DFT results

Mo1 Se2 Te2 W1 [Pm] by PBE+D3(BJ) → density of states within about 0.4 eV of the Fermi energy 0.304 states/eV per atom
N2 Ta1 Zr1 [P-6m2], neutral tantalum on the zirconium site (TaZr), supercell of 36 atoms by DFT (PBEsol) → density of states within about 0.4 eV of the Fermi energy 0.343 states/eV per atom
ordered W<sub>0.5</sub>Mo<sub>0.5</sub>N [P3m1], substitutional indium impurity at the molybdenum site (InMo) (site 2 of 2), 25% In doping by DFT (PBEsol) → density of states within about 0.4 eV of the Fermi energy 0.288 states/eV per atom
N2 Ta1 W1 [Pmm2], neutral tantalum on the tungsten site (TaW), supercell of 32 atoms by r2SCAN+SOC → density of states within about 0.4 eV of the Fermi energy 0.339 states/eV per atom
Nb1 S4 W1 [P-6m2], substitutional vanadium impurity at the niobium site, site fraction 1/4 by PBE+D3(BJ) → density of states within about 0.4 eV of the Fermi energy 0.343 states/eV per atom, near-E<sub>F</sub> spin polarization -8.29 %, maximum atom-resolved spin moment 0.628 Bohr magnetons
TaWMoN3 [Pmn21], neutral N vacancy (next to 2 Mo, 3 Ta and 1 W), 24-atom cell by WC → density of states within about 0.4 eV of the Fermi energy 0.399 states/eV per atom
In4 N1 Sb3 [Amm2], substitutional silicon impurity at the antimony site (SiSb) (site 2 of 2), 8.33% Si doping by DFT (LDA) → density of states within about 0.4 eV of the Fermi energy 0.334 states/eV per atom
Mo1 Nb2 S8 W1 [Pmm2], neutral molybdenum on the sulfur site (MoS) (site 2 of 4), supercell of 24 atoms by r2SCAN+rVV10 → density of states within about 0.4 eV of the Fermi energy 0.445 states/eV per atom
TiTaAl2 [C2/m] by r2SCAN+SOC → density of states within about 0.4 eV of the Fermi energy 0.557 states/eV per atom
Mn6Ga2CN [P4/mmm], Cu substituting for Mn (next to 2 N), 16.7% Cu by DFT (r2SCAN) → density of states within about 0.4 eV of the Fermi energy 0.518 states/eV per atom, near-E<sub>F</sub> spin polarization -27.37 %, total spin moment per cell 14.2 Bohr magnetons, maximum atom-resolved spin moment 3.074 Bohr magnetons
CaF2-type cobalt disilicide, substitutional gallium impurity at the silicon site (GaSi), site fraction 1/16 by r2SCAN+SOC → density of states within about 0.4 eV of the Fermi energy 0.368 states/eV per atom
B8 Sc3 Y1 [P6/mmm] by DFT (PBEsol) → density of states within about 0.4 eV of the Fermi energy 0.309 states/eV per atom, energy relative to the composition-weighted average of ScB<sub>2</sub> and YB<sub>2</sub> in their P6/mmm forms 24.40 meV per atom